ordered AlAs0.25P0.75 in Pm was studied in r²SCAN, where its optical dielectric constant calculated with r2SCAN equals 7.57.
In2SrSe4 in I422 was studied in r²SCAN, where its optical dielectric constant calculated with r2SCAN equals 6.19.
TiZnNa2O4 in C2 was studied in r²SCAN, where its optical dielectric constant calculated with r2SCAN equals 3.08.
ordered AuTe0.5S0.5 in Pmn21 was studied in r²SCAN, where its optical dielectric constant calculated with r2SCAN equals 10.87.
Within r²SCAN, ScSr2O3F in P4/nmm is found to have an optical dielectric constant calculated with r2SCAN of 3.35.
inverse perovskite BaLiF3 was studied in r²SCAN, where its optical dielectric constant calculated with r2SCAN equals 2.52.
CsKAs2O6 in P21 was studied in r²SCAN, where its optical dielectric constant calculated with r2SCAN equals 2.48.
Within r²SCAN, HgCl2 in Pnma is found to have an optical dielectric constant calculated with r2SCAN of 3.66.
Within r²SCAN, Be3K2SiAs4 in Cm is found to have an optical dielectric constant calculated with r2SCAN of 7.29.
Within r²SCAN, PbCaBa in Pnma is found to have an optical dielectric constant calculated with r2SCAN of 15.50.
Within r²SCAN, ScAlO6H6 in P21 is found to have an optical dielectric constant calculated with r2SCAN of 2.92.
Within r²SCAN, CsRbCl2 in R-3m is found to have an optical dielectric constant calculated with r2SCAN of 2.33.
UBaRa2O6 in Fm-3m was studied in r²SCAN, where its optical dielectric constant calculated with r2SCAN equals 3.99.
ZnHgRb2F6 in Fm-3m was studied in r²SCAN, where its optical dielectric constant calculated with r2SCAN equals 2.58.
Cs2UO4 in I4/mmm was studied in r²SCAN, where its optical dielectric constant calculated with r2SCAN equals 3.80.
AgBr2 in P-1 was studied in r²SCAN, where its optical dielectric constant calculated with r2SCAN equals 5.95.